When a C-on-O substitution in orthorhombic MgPt₃O₆ (Cmmm, #65) (8p site at (0.21, 0.37, 0), in equilibrium with the host's decomposition products) is calculated with r2SCAN with HSE06 band edges (remark: further charges may be stable), the defect formation energy ΔHD,q (q = 0, EF = EV) is 4.81 eV.

We ran r2SCAN+rVV10 with HSE06 band edges on Se vacancy in K2GeSe3 (P-1) (site 2i at 0.37 0.81 0.92, in the growth that favours it most) (remark: further charges may be stable) and found that its defect formation energy ΔHD,q (q = +2, EF = EV) is 0.14 eV, its defect formation energy ΔHD,q (q = +1, EF = EV) is 0.34 eV and its defect formation energy ΔHD,q (q = 0, EF = EV) is 0.99 eV.

When Ni on Au's site in Au2O(SeO3)2 (Pba2) (in equilibrium with the phases into which the crystal would decompose) is calculated with r2SCAN+rVV10 with HSE06 band edges, the defect formation energy ΔHD,q (q = +1, EF = EV) is 1.54 eV, the defect formation energy ΔHD,q (q = 0, EF = EV) is 1.46 eV and the defect formation energy ΔHD,q (q = -1, EF = EV) is 3.37 eV.

We ran r2SCAN with HSE06 band edges on a Br-on-Se substitution in ZnSe (growth conditions most conducive to defect formation) and found that its defect formation energy ΔHD,q (q = +1, EF = EV) is -1.03 eV and its defect formation energy ΔHD,q (q = 0, EF = EV) is 1.37 eV.